Computed values

| formula | case | theory | remark | result |
|---|---|---|---|---|
| interstitial O in a stack of monoclinic HfO2(001) between TaN(001) electrodes | 7.5 Å from the electrode's outer plane at interface 1, in the monoclinic HfO2, 7.5×10¹³ per cm² | r2SCAN | one site in one model; the defect moves or rebonds away from this site; only one void was searched; not checked against measurements | formation energy at the metal gate Fermi level, chemical potential from O2 molecules -6.37 eV |
| O vacancy in a stack of amorphous SiO2 sandwiched between Mo(110) electrodes, with an excess of 1.8 O per nm² | 6.1 Å from the electrode's outer plane at interface 2, in the amorphous SiO2, at a site bonded to 2 Si, 8.9×10¹³ per cm² | r2SCAN | one site in one model; includes a wider rearrangement of the stack; not checked against measurements | formation energy at the metal gate Fermi level, chemical potential from O2 molecules 4.98 eV; reaction energy for O scavenging from this site by the electrode, interstitial incorporation in its interior (negative = exothermic) 4.01 eV |